When TlAuTe (#51) is calculated with r2SCAN+rVV10, the compression modulus is 27 GPa. When LuSc₂Hf₆ (#12) is calculated with r²SCAN, the mass density is 10.61 g cm⁻³, the energy above the convex hull of competing phases is 32 meV atom⁻¹, the atomisation energy per atom is 5.59 eV per atom and the D(E_F) is 0.82 per eV per atom. We ran r²SCAN on NaBiHgF6 (P3) and found that its mass density is 7.74 g cm⁻³, its energy above the convex hull of competing phases is -17 meV atom⁻¹ and its atomisation energy per atom is 3.40 eV per atom. We ran r²SCAN on ferroelectric lithium niobate (#161) and found that its mass density is 4.64 g cm⁻³, its energy above the convex hull of competing phases is -27 meV atom⁻¹ and its atomisation energy per atom is 6.10 eV per atom. As measured, it has a density of 4.64 g/cm³ (trigonal 3m, single crystal). We ran r²SCAN on CaPb3 (Pm-3m) and found that its E_form is -0.41 eV per atom. We ran r²SCAN on Pb₂EuSbO₆ (#148) and found that its mean atomic volume is 14.8 A^3/atom. We ran r2SCAN+rVV10 on YBiO₂Cl₂ (#99) and found that its mean atomic volume is 17.5 A^3/atom. We ran r2SCAN+D4 on TaSbO3 (C2/m) and found that its mass density is 6.77 g cm⁻³ and its energy above the convex hull of competing phases is 140 meV atom⁻¹. When La6Sn2C (Fm-3m) is calculated with the learned potential PET-MAD, at its own relaxed structure and not DFT's, the volume after relaxation with a machine learning potential is 29.88 A^3/atom, the MLIP formation energy (MLIP-relaxed structures) is -0.548 eV per atom and the MLIP energy above competing phases (MLIP-relaxed structures) is 26 meV atom⁻¹. We ran PBE on Li₂SrGe (#59) and found that its mass density is 3.11 g cm⁻³, its energy above the convex hull of competing phases is -29 meV atom⁻¹, its atomisation energy per atom is 2.57 eV per atom and its D(E_F) is 0.12 per eV per atom. When gamma-CuI (F-43m) is calculated with r2SCAN+rVV10, the calculated bandgap energy is 1.67 eV. As measured, CuI (F-43m) has a band gap of 2.95 eV (sphalerite, 298 K, direct). When sodium tricyanomethanide (#167) is calculated with r2SCAN, of the electrons alone, the real part of the refractive index is 1.631 and the birefringence is 0.282.